First-principles data

Pd8AuIn2 (001) in C2/m, #12, 12.1 Å film
functional: r²SCAN
density of states within about 0.2 eV of the Fermi energy: 0.584 states/eV per atom

TaCo5Al4 in P4/mmm, (110) surface, 7.9 Å film
functional: r²SCAN
density of states within about 0.2 eV of the Fermi energy: 0.724 states/eV per atom

NbSeTe in R3m, sheet, 2 layers
functional: r2SCAN+D3(BJ)
density of states within about 0.2 eV of the Fermi energy: 0.981 states/eV per atom

CaNbRh2 in P4/mmm, #123
functional: HSE06
density of states within about 0.2 eV of the Fermi energy: 0.534 states/eV per atom
Fermi-surface average of vF: 4.579 10⁵ m/s

PtPdZn4 (100) in C2/m, #12, 8.1 Å film
functional: HISS
density of states within about 0.2 eV of the Fermi energy: 0.256 states/eV per atom

Hf2Rh2Au (100) in P4/mbm, #127, 11.0 Å film
functional: PBEsol
remark: doubtful
density of states within about 0.2 eV of the Fermi energy: 0.538 states/eV per atom

ScPt2In, (110) film, about 9 Å thick
functional: MS0
density of states within about 0.2 eV of the Fermi energy: 0.369 states/eV per atom

ZrReSe4 in C2/m, sheet, 1 layer
functional: HSE06
remark: doubtful: the cells may differ in a second way, such as a distortion that only some of them made, so their differences needn't come from the stated change
density of states within about 0.2 eV of the Fermi energy: 0.236 states/eV per atom

HfZrTa2Si2, (100) film, about 8 Å thick
functional: r²SCAN
density of states within about 0.2 eV of the Fermi energy: 0.885 states/eV per atom

ordered Hf0.5Zr0.5Si in P4/mmm, #123
functional: optB88-vdW
density of states within about 0.2 eV of the Fermi energy: 0.243 states/eV per atom
Fermi-surface average of vF: 3.868 10⁵ m/s

SrCo2PAs (100) in I4mm, #107, 7.6 Å film
functional: PBEsol
density of states within about 0.2 eV of the Fermi energy: 0.569 states/eV per atom
max. atomic spin moment ms: 0.000 Bohr magnetons

RuPt2Ni2Al5 in P4mm, #99
functional: HSE06
density of states within about 0.2 eV of the Fermi energy: 0.258 states/eV per atom